AM05 gives Hf3Ti2MoN6 [Pm] (remark: doubtful: it includes the strain energy of another functional's geometry) a formation energy of -1.78 eV per atom. PBEsol gives NiCu2 [No. 139] a formation energy of 0.02 eV per atom. vdW-DF2 predicts that Ca3ZnO4 [P-43m] has a formation energy of -2.88 eV per atom. PET-OMat-S (machine-learned potential) predicts that In2GaP3 [No. 36] has a formation energy of -0.29 eV per atom. PBE gives HfTaNbC3 [No. 107] a formation energy of -0.76 eV per atom. r2SCAN gives SrAlSn [No. 194] a formation energy of -0.53 eV per atom. LDA gives Cs2TiF6 [P-3m1] a formation energy of -3.49 eV per atom. SevenNet-l3i5 (machine-learned potential) gives AlInSc2O6 [No. 146] a formation energy of -2.86 eV per atom. SevenNet-0+D3(BJ) (machine-learned potential) predicts that InGaAl2O6 [No. 8] has a formation energy of -2.42 eV per atom. PET-OMAD-S+D3(BJ) (machine-learned potential) predicts that 3R-MoSSe [R3m] has a formation energy of -0.89 eV per atom. SevenNet-l3i5 (machine-learned potential) predicts that TiNbN2 [No. 156] has a formation energy of -1.10 eV per atom. PET-OMAD-S+D3(BJ) (machine-learned potential) gives WMoS2Se2 [No. 6] a formation energy of -0.85 eV per atom. MACE-MPA-0 (machine-learned potential) gives Al2NP [No. 160] a formation energy of -0.78 eV per atom. PET-OMAD-S (machine-learned potential) predicts that Nb3Te4 [P63/m] has a formation energy of -0.48 eV per atom. PBE predicts that IrPd2NiSi2 [P3m1] (remark: doubtful: it includes the strain energy of another functional's geometry) has a formation energy of -0.47 eV per atom. PBEsol gives AlAg3 [Pm-3m] a formation energy of -0.08 eV per atom.